r²SCAN run on orthorhombic Ca1 Ga3 Sc1 (space group No. 63) finished: Ca-site Vzz = 0.68 ×10²¹ V/m², ηQ(Ca) = 0.75, magnitude of the Ca quadrupole coupling constant = 0.675 MHz, highest ν_NQR(Ca) = 0.136 MHz, Sc-site Vzz = -1.68 ×10²¹ V/m², ηQ(Sc) = 0.13
r²SCAN run on monoclinic B1 Br1 Mg2 N2 (space group No. 15) finished: compression modulus = 74 GPa
r²SCAN run on hexagonal Hf1 Ti2 (space group No. 191) finished: L* value = 81, a* (CIELAB colour) = 0.00, CIE 1976 b* coordinate = 4, metric chroma C*ab = 4
r2SCAN shifted to the HSE06 gap run on tetragonal Cu1 F6 Hg1 Rb2 (space group No. 139) finished: zero-frequency electronic refractive index = 1.61, electronic part of the relative permittivity (εel) = 2.60, index of refraction at 589 nm = 1.64, optical birefringence (λ → ∞) = 0.065, birefringence (λ = 589 nm) = 0.085, Abbe coefficient = 22
HSE06 run on hexagonal Cl3 La4 N1 S3 (space group No. 186) finished: theoretical lowest direct bandgap = 4.05 eV, theoretical SOC-corrected band gap = 4.03 eV
r2SCAN+rVV10 run on tetragonal Ag1 Au2 Si1 Te4 (space group No. 121) finished: L* value = 60, a* (CIELAB colour) = 1, CIE 1976 b* coordinate = -5, metric chroma C*ab = 5
r²SCAN run on cubic Ag1 La1 Sn1 Y1 (space group No. 216) finished: μ_La = 0.21 μ_B, μ_Y = 0.26 μ_B, μ_Ag = 0.06 μ_B, μ_Sn = -0.07 μ_B
r²SCAN run on orthorhombic Hf1 Nb1 Si2 (space group No. 26) finished: Hf 5d electron count per atom (filled states) = 3.4, centroid of the occupied Hf 5d PDOS (EF = 0) = -3.14 eV, Nb 4d electron count per atom (filled states) = 4.5, centroid of the occupied Nb 4d PDOS (EF = 0) = -2.85 eV, Si 3p electron count per atom (filled states) = 2.8, centroid of the occupied Si 3p PDOS (EF = 0) = -4.51 eV
r²SCAN run on monoclinic Ga2 La2 Ni4 Y1 (space group No. 12) finished: ε′(633 nm) = -1.7, imaginary part of the dielectric function at 633 nm = 21
HSE06 run on rhombohedral Ca1 O3 Sb1 (space group No. 146) finished: theoretical bandgap energy = 3.46 eV
r²SCAN run on cubic Ga1 Mg1 Ni1 Pd1 (space group No. 216) finished: intraband plasma frequency = 7.06 eV, rms electron group velocity at EF = 7.46 ×10⁵ m/s, ρλ = 7.59 ×10⁻¹⁶ Ω m²
r²SCAN run on orthorhombic Mg1 Pd4 Pt1 (space group No. 65) finished: worst-axis ρ0λ = 12.5 ×10⁻¹⁶ Ω m²